{"formula": "FeUAs", "sg": "C2/m", "xc": "r2SCAN", "uranium 6d occupation number per atom": 2.8, "uranium 5f occupation number per atom": 3.0, "centroid of the occupied U 5f PDOS (E_F = 0) [eV]": -1.39, "iron 3d occupation number per atom": 6.9, "centroid of the occupied Fe 3d PDOS (E_F = 0) [eV]": -2.30, "arsenic 4s occupation number per atom": 1.4}
{"formula": "B₈O", "sg": "P2₁/m", "xc": "r2SCAN shifted to the HSE06 gap", "static refractive index n(0)": 2.49, "electronic contribution to the dielectric constant": 6.20, "index of refraction at 589 nm": 2.57, "birefringence in the long-wavelength limit": 0.013, "optical anisotropy Δn (589 nm)": 0.015, "V-number": 26}